Calculated properties

ZnAgF3 (Pnma, No. 62) by r2SCAN (remark: doubtful) -> lattice parameter b 7.914 Å
Zr3HfS8 (P-4m2, No. 115), pressure: 3 GPa by PBEsol -> computed minimum direct energy gap 0.720 eV
In2Sc2YN5 (R3m, No. 160) by PET-OMat-S (machine-learned potential) -> K_0 169 GPa
ScInN2 (R-3m) by PBEsol -> computed minimum direct energy gap 2.553 eV
Hg2Cd2S3Se (P3m1, No. 156), under biaxial strain of -1% in the (10-10) plane by PET-OMat-S (machine-learned potential) -> lowest optical-branch frequency at the BZ center (negative for an imaginary mode) 23.63 1/cm
Pt by revPBE -> N(E) within ~0.2 eV of E_F 1.933 states/eV per atom, Fermi-surface average of v_F 3.971 10⁵ m/s
alpha-AlNaO2 (R-3m, No. 166), -0.5% strain applied along the [1-100] axis by PBEsol -> volume per atom 9.4 Å³/atom
elpasolite YNaCs2Cl6, constrained to the Cs2NaLaCl6 lattice by PBEsol -> modulus of rigidity (Hill average) 8.33 GPa, aggregate Young's modulus Y (VRH) 20.68 GPa, C11 26.91 GPa, C12 6.58 GPa, C44 7.28 GPa